Calculated properties

## Na<sub>2</sub>BaNpF<sub>8</sub> in No. 119
r2SCAN+U results
nearest neighbours (Np–F): 2.28 Å
nearest neighbours (Na–F): 2.50 Å
nearest neighbours (Ba–F): 2.60 Å

## VMo2Pd8 in C2/m
r²SCAN results
nearest neighbours (Mo–Mo): 2.63 Å
nearest neighbours (Mo–Pd): 2.70 Å
nearest neighbours (Pd–Pd): 2.71 Å
nearest neighbours (V–Pd): 2.73 Å

## PrCoAl4 in Pmma
r²SCAN results
nearest neighbours (Co–Al): 2.29 Å
nearest neighbours (Pr–Co): 3.00 Å

## Pb<sub>4</sub>TeBr<sub>6</sub> in No. 8
r2SCAN+rVV10 results
nearest neighbours (Pb–Br): 2.99 Å
nearest neighbours (Pb–Te): 3.06 Å